First-principles data

We ran r2SCAN on Ti8CoNi3 (P4/mmm) and found that its total magnetic moment per atom is 0.00 Bohr magnetons per atom.

When Mg3Pd3In (R-3m) is calculated with r2SCAN, the L* is 88, the a* is -2, the b* coordinate in CIELAB colour space is 29 and the metric chroma C*_ab is 29.